Calculated properties

a mean-field microkinetic model on rev-vdW-DF2 (worse than guessing on published processes) run on Ru thermal ALD process Ru(CH2CHCHCH2)(CO)3/NH3/H2 on Ru(0001), doses: 10 Pa for 2 s then 100 Pa for 10 s then 100 Pa for 10 s, with 5 s purges (remark: this model missed its lab check; the precursor already loosens a ligand as it lands; the model has no sink for the precursor's carbon, so any that stays limits growth; no growth of Ru, with solid C favoured; that may be false, as this functional puts deposition too far uphill) finished: net GPC (Ru, 100 °C) = 0.00 atoms/nm², net GPC (Ru, 200 °C) = 0.00 atoms/nm², net GPC (Ru, 300 °C) = 0.073 atoms/nm²
DD-r²SCAN run on β-Si3N4, v_N, most stable configuration of each charge state (remark: not checked against measurements) finished: min eig(P_ij), elastic dipole tensor, q = +1, E_F − E_VBM = 0 (positive for expansion) = -5.0 eV, elastic dipole tensor, middle principal component, q = +1, E_F at VBM, positive if the defect expands the lattice = -5.0 eV, maximum eigenvalue of the elastic dipole tensor P_ij for q = +1 and E_F = E_VBM (positive = expansive) = -3.7 eV
HSE06 run on 4H-SiC (#186), Al_i, ground-state configuration along the migration path (remark: not checked against measurements) finished: ΔV_rel (q = +3, E_F = E_V) = 11.0 Å^3, relaxation volume in charge state +3 with the Fermi level at the conduction band minimum = 12.1 Å^3
r2SCAN run on GaAs, Mg diffusing interstitially, path: the lowest for long-range travel, charge +2 (remark: a rival form or path lies close; this method missed its lab check) finished: minimum eigenvalue of ΔP_ij = P_ij(saddle) − ⟨P_ij(ground state)⟩, averaged over orientations, P being the elastic dipole tensor (positive for expansion) = -1.6 eV, middle eigenvalue of ΔP = P_saddle − ⟨P_ground state⟩, with ⟨ ⟩ the average over orientations (positive for lattice expansion) = 3.2 eV, highest principal value of the activation elastic dipole tensor (saddle point minus orientation-averaged ground state, positive for expansion) = 3.2 eV
PBEsol run on a 6-atom Rh cluster on TiN(111), with a full layer of O in the places of the next N, lowest form found, unreacted with the surface (remark: the same calculation in r2SCAN+rVV10 missed its lab check; rests on an intact structure that is metastable against reacting with the surface; the program warned about an electronic state; an idealized termination) finished: energy gain per atom on clustering of isolated adatoms (positive if clustering is favourable) = 1.00 eV, E_detach (one atom to an isolated adatom) = 1.43 eV, energy per atom relative to the bulk metal = 2.39 eV, energy released per atom on forming the adsorbed cluster from free gas-phase atoms (positive if exothermic) = 4.28 eV, fragmentation energy, N → 4 + 2 atoms, both fragments adsorbed = 3.64 eV, fragmentation energy, N → 3 + 3 atoms, both fragments adsorbed = 3.62 eV
r²SCAN+rVV10 run on reconstructed clean β-Ga2O3(010) surface after adsorption of 5.1 HF molecules per nm², 1.37 nm² surface cell (remark: a rebuilt layer, which a real surface needn't reach) finished: number of back bonds broken in the simulation cell = 14
LDA run on polar orthorhombic (Pca21) ZrO2 with La on 6.25% of the cation sites and compensating vacancies on 1.56% of the O sites, (111) film at +2% biaxial strain, one quasi-random Zr30La2O63 cell (remark: not checked against measurements) finished: a-axis length = 5.276 angstrom, unit-cell edge b = 5.082 angstrom, cell length c = 5.108 angstrom
transition-state theory on HSE06-D3(BJ)//r²SCAN+rVV10 run on amorphous SiO2 with 4.1 OH per nm², reaction O-H* + MoO2Cl2 → O-MoO2Cl* + HCl at a full inhibitor layer of 1,2,4-triazole (bound by triazole + OH* → C2H2N3* + H2O; 3.4 per nm²), less one molecule per cell,, 1.45 nm² cell, gas at 10 Pa (remark: not checked against measurements; one patch of a glass that a learned potential made; the slab has a lower form; with estimated vibrations) finished: common logarithm of the net per-site reaction rate in s⁻¹ at 250 °C, competition from other reactions ignored = 1.5, common logarithm of the net per-site reaction rate in s⁻¹ at 400 °C, competition from other reactions ignored = 1.1, common logarithm of the net per-site reaction rate in s⁻¹ at 550 °C, competition from other reactions ignored = 0.8
B2GP-PLYP-D3(BJ)//ωB97X-D3(BJ) run on the gas-phase dissociation Ni(iPr-amd) → Ni + iPr-amd, iPr-amd: N,N'-diisopropylacetamidinato (remark: not checked against measurements) finished: 0 K bond dissociation energy = 3.45 eV
r²SCAN ΔSCF on r²SCAN+rVV10 geometries run on clean surface of InGaZnO4 in the amorphous phase, Cl atom (bonded to Ti, and to In of the surface) of intact adsorbed TiCl4, coverage = 0.86/nm2 (remark: its lab check passed, but had no case like this; one small patch, and a learned potential made the glass) finished: chlorine 2p3/2 ionisation energy referred to the adsorbate-free surface's vacuum level after calibration against a single measured line = 204.72 eV
r²SCAN ΔSCF run on amorphous multicomponent oxide with In, Ga and Zn cations in a mole ratio of 4:2:3, metal with a share of the trapped electrons at interstitial H (charge -1; with two electrons trapped on metals) (remark: not checked against measurements; a learned potential made the glass; most sites may ionize in a larger cell; some sites include a lasting rearrangement of the glass; most sites are probably less stable than at charge +1) finished: In 3d binding energy shift scatter (1σ, 28 sites where the selected atom is In) = 0.28 eV, Zn 2p binding energy shift scatter (1σ, 5 sites where the selected atom is Zn) = 0.30 eV
DD-PBE0 run on substitutional Cl on the O site in amorphous In-Zn-O (In:Zn = 5:1), In–O bond distances of 2.04, 2.07 and 2.11 Å at this oxygen site before the defect is introduced (remark: a learned potential made the glass; not checked against measurements; one site in one model) finished: energy change on filling the oxygen vacancy from ½Cl2 (charge 0 before and +1 after, Fermi level at the conduction band edge, negative if favourable) = -1.65 eV, energy change on filling the oxygen vacancy from ½Cl2 (charge +2 before and +1 after, Fermi level at the conduction band edge, negative if favourable) = -2.02 eV
LAK run on ZrP2 (#62), r²SCAN meta-GGA geometry, axes labelled c, a, b from longest to shortest finished: ρλ along the a axis at constant λ = 38.3 ×10⁻¹⁶ Ω m², ρ₀λ product along b (constant mean free path approximation) = 48.0 ×10⁻¹⁶ Ω m², ρ₀λ product along c (constant mean free path approximation) = 96.8 ×10⁻¹⁶ Ω m², ρ_0λ from the directionally averaged conductivity in the constant-mean-free-path approximation = 52.4 ×10⁻¹⁶ Ω m²
B2GP-PLYP-D3(BJ)//ωB97X-D3(BJ) run on gaseous Rh(O2CH)3, name: tris(formato)rhodium (remark: not checked against measurements) finished: vertical ionisation energy (VIE) = 9.53 eV, adiabatic IP = 9.43 eV, vertical electron affinity = 0.82 eV, electron affinity E(optimized neutral) − E(optimized anion) = 2.48 eV, vertical detachment energy (VDE) of the anion = 4.18 eV
r²SCAN-D4//ωB97X-D3(BJ) run on gas-phase dissociative electron attachment e⁻ + CoCl2(SMe2) → CoCl(SMe2) + Cl⁻ (remark: not checked against measurements) finished: thermochemical threshold at 0 K = 0.06 eV
DLPNO-CCSD(T)/CBS//B3LYP-D4 plus ωB97M-V/SMD solvation with no outer waters and a literature proton hydration energy run on the aqueous equilibrium [TeOF3(OH)2]⁻ ⇌ [TeO2F3(OH)]²⁻ + H⁺ (remark: the same calculation in ωB97M-V/SMD missed its lab check; the method's mean absolute error on like measurements is 4.4 log units) finished: pKa (25 °C) = 10.4
r²SCAN+rVV10 run on (111) surface of non-polar orthorhombic (Pbcn) ZrO2, with water at a chemical potential of -1.0 eV from a free molecule's energy at 0 K, lowest termination found (remark: this method missed its lab check; the Pbcn crystal isn't quite a minimum) finished: surface energy = 1.02 J/m²
PBE0-D3(BJ)//ωB97X-D3(BJ) run on the gas-phase ion-pair formation e⁻ + RhF2Cl → RhFCl⁺ + F⁻ + e⁻ (remark: not checked against measurements; a ground state's spin is unsure) finished: thermochemical threshold at 0 K = 10.09 eV
optB88-vdW//rev-vdW-DF2 run on reaction Rh(acac)* → Rh(CH3C(O)CHC(CH2)O)* + H* on Rh(211), acac: acetylacetonate (remark: this method puts whole depositions too far uphill) finished: energy change of the surface reaction, each species adsorbed on its own = -0.50 eV
optB88-vdW//rev-vdW-DF2 run on decomposition of *Al(CH3)3 to *Al(CH3)2 and *CH3 over Al-terminated θ-CuAl2(001) already covered by 21.9 Cu adatoms per nm², surface cell area 1.46 nm² (remark: this method puts whole depositions too far uphill; the surface itself rearranges; the layer rearranges into a lower form than its reference; an adsorbed state may be short-lived; the layer has a lower arrangement that the search missed; the layer is metastable; the products may have a lower form, or attract) finished: energy change of the surface reaction, each species adsorbed on its own = 0.78 eV
scalar-relativistic MP2 run on isolated neutral Tc–Os atom pair, lowest unrestricted SCF solution located (remark: less sure, as one determinant describes the pair poorly; unlike r2SCAN's) finished: difference between the numbers of majority- and minority-spin electrons at 1.8 Å = 1
LAK on r²SCAN geometries run on amorphous Ga-Zn oxide (Ga:Zn = 1:1), O atom (neighbours Ga at 1.85 Å (which has 3 O), Zn at 1.88 Å (3 O), Zn at 1.92 Å (4 O); 3.3 Å from the defect) at an O vacancy (charge +1; the missing O was bonded to 3 Ga; nearest metals Ga at 1.9 Å, Ga at 2.3 Å, Zn at 2.8 Å, Ga at 3.0 Å and Zn at 3.4 Å) (remark: a learned potential made the glass; this form is never the stable one in HSE06) finished: s-orbital spin population in the atom's PAW sphere = 0.007 electrons, n_p↑ − n_p↓ within the atomic PAW sphere = 0.057 electrons
ωB97M-V//ωB97X-D3(BJ) run on gas-phase ion-pair formation e⁻ + MoO2(NEtMe) → MoO(NEtMe)⁺ + O⁻ + e⁻ (remark: not checked against measurements) finished: thermochemical threshold at 0 K = 12.06 eV
LDA run on anatase-type TiO2 containing 1 oxygen vacancy and 2 Ti-site Al for every 8 formula units, one quasi-random supercell, fully relaxed lattice, P-1 symmetry, parent anatase axes a ≤ b, monodomain response at 0 K and fixed strain (remark: the same calculation in r2SCAN+rVV10 missed its lab check; the anatase cell is partly reconstructed; its symmetry isn't settled) finished: smallest eigenvalue of the static dielectric tensor = 14.6, second-largest eigenvalue of the total (electronic + ionic) dielectric tensor = 18.9, largest principal static dielectric constant = 21.7
RPA@PBEsol//r²SCAN+rVV10 run on initially bare Si0.5Ge0.5(100), with buckled dimers (p(2×2)), after adsorbing 4.9 Br per nm², reaction 1/2 Br2(g) → Br(surface), 1.23 nm² surface cell (remark: r2SCAN+rVV10 missed its lab check on metals; one random arrangement of the alloy) finished: coverage-averaged reaction energy, 0 → this coverage = -2.08 eV
r2SCAN run on Ru2Al3 (I4/mmm), Cl trapped at a vacancy of Al, the lowest of the inequivalent Al sites, Cl next to 4 Ru and 5 Al, including the vacancy's formation, Cl taken from Cl2 gas, removed Al referred to the pure element (remark: not checked against measurements) finished: E_sol (no ZPE) = 2.95 eV, dissolution energy including zero-point vibrational energy = 2.99 eV
RPBE on r²SCAN+rVV10 geometries run on a shorted capacitor of tetragonal (P4mm) BaTiO3 (001) between Pt(001) electrodes, 9 cation planes thick, ending in BaO, fcc Pt strained to fit the film, abrupt single-domain model (remark: not checked against measurements; the film is so thin that its interfaces distort its middle) finished: electric field in the film perpendicular to the interfaces (positive in the polarisation direction) = 1.3 MV/cm
PBEsol on r²SCAN+rVV10 geometries run on a free-standing (110) film of 6 cation layers cut from tetragonal (P42/nmc) HfO2, indexed on a 3.6 × 3.6 × 5.2 Å cell, with 1 HCl taken up on each face per 26 Å² cell (remark: not checked against measurements; the film left that phase as it relaxed, and what it became depends on the search) finished: slab energy in excess of the bulk crystal and free HCl at 0 K, divided by the total area of both surfaces = 0.126 J/m^2, E_rel w.r.t. monoclinic P21/c bulk and HCl(g) at 0 K = 168.8 meV per cation
HSE06 on r²SCAN+rVV10 geometries run on antipolar orthorhombic (Pbca) Hf0.5Zr0.5O2 with Al on 6.25% of the cation sites and compensating vacancies on 1.56% of the O sites, clamped to the polar phase's (001) plane at -3% biaxial strain, in its own lowest orientation, one quasi-random Hf15Zr15Al2O63 cell (remark: not checked against measurements) finished: energy difference from the polar Pca2_1 film, E − E_film(Pca2_1) = -62.3 meV per formula unit
RPBE//rev-vdW-DF2 run on the reaction SiBr* → Br* + Si* on Si-terminated hexagonal MoSi2(10-11) finished: activation barrier relative to the adsorbed reactant = 0.63 eV
CCSD(T)//ωB97X-D3(BJ) run on gas-phase dissociation Si(tBu)F2 → SiF2 + tBu (remark: not checked against measurements) finished: 0 K bond dissociation energy = 1.42 eV
r²SCAN-D4/SMD//B3LYP-D4 with no outer waters and a literature proton hydration energy run on the aqueous equilibrium [Ta(O2)2(OH)2(H2O)]⁻ ⇌ [Ta(O2)2(OH)3]²⁻ + H⁺, ligand, in any protonation state: peroxide (remark: the same calculation in ωB97M-V/SMD missed its lab check; the method's mean absolute error on like measurements is 4.0 log units) finished: pKa (25 °C) = 9.6